Q: What does r2SCAN+rVV10 give for the reaction Sr-O + H2 → Sr-H + H-O of one molecule with one Sr-O bond in SrTiO₃ (amorphous) (at one 2.55 Å bond picked for a low transition state, with the attacked Sr bonded to 8 O, and the leaving O to 2 Ti and 2 Sr at angles of 99°, 118° and 155° to the bond, in the product) (remark: a learned potential made the glass; other bonds change too; reducing the cations instead may be far more favourable; the attacked bond doesn't fully break)?
A: The net atomic charge on the attacked Sr (Bader) is 1.62 e, the atoms-in-molecules (AIM) net charge of the leaving oxygen is -1.37 e, the Bader charge of the molecule-derived attacking H is -0.65 e and the Bader charge of the transferred hydrogen is 0.63 e.